Calculated properties

According to GGA-PBE, Si3CGe2 [I-4m2] has a N(E) within ~0.4 eV of EF of 0.065 states/eV per atom.
At the revPBE level, Sb_Ru in rutile RuO2 (1 out of 8) shows a N(E) within ~0.4 eV of EF of 0.579 states/eV per atom.
According to GFN1-xTB (tight binding), Mo_i[0] in Mo3ReS6Se2 [#8] (24-atom simulation cell) (remark: doubtful: the cells may differ in a second way, such as a distortion that only some of them made, so their differences needn't come from the stated change) has a N(E) within ~0.4 eV of EF of 0.525 states/eV per atom.
According to LDA, WMoN2 [P3m1] has a N(E) within ~0.4 eV of EF of 0.362 states/eV per atom.
According to WC, Ta2MoCN2 [#38] has a N(E) within ~0.4 eV of EF of 0.192 states/eV per atom.
At the GGA-PBEsol level, W2C [P-31m] shows a N(E) within ~0.4 eV of EF of 0.561 states/eV per atom.
According to LDA, BaSrRuO4 [#107] has a N(E) within ~0.4 eV of EF of 0.486 states/eV per atom.
According to PBE+D3(BJ), H_i[0] in Pt3S2Se4 [#164] (36-atom simulation cell) has a N(E) within ~0.4 eV of EF of 0.246 states/eV per atom.
According to revPBE, YRe2SiC [#63] has a N(E) within ~0.4 eV of EF of 0.508 states/eV per atom.
At the TPSS level, V_Ti[0] in TiZrCN [#160] (28-atom simulation cell) shows a N(E) within ~0.4 eV of EF of 0.211 states/eV per atom.
At the LAK level, Bi_In[0] in InGa2SbBi2 [#156] (24-atom simulation cell) shows a N(E) within ~0.4 eV of EF of 0.137 states/eV per atom.
At the LDA level, PtLiAgH2 [#15] shows a N(E) within ~0.4 eV of EF of 0.126 states/eV per atom.